{"compound": "AlPd2Sr", "space_group": "Pmmn", "method": "GGA-PBEsol", "density of states within about 0.2 eV of the Fermi level [states/eV per atom]": 0.338}